r2SCAN run on BaAgCuSe2 (space group Pnma, No. 62) finished: average volume per atom = 23.8 Å³/atom
r²SCAN+rVV10 run on BaCdTiTe4 (space group Ama2, No. 40) finished: enthalpy of formation = -1.03 eV/atom
r²SCAN+rVV10 run on Bi2B3Br3(112) surface (space group I4/mcm, No. 140) finished: ionisation energy = 5.51 eV
LDA run on HoErOsB6 (space group Pbam) finished: average volume per atom = 10.1 Å³/atom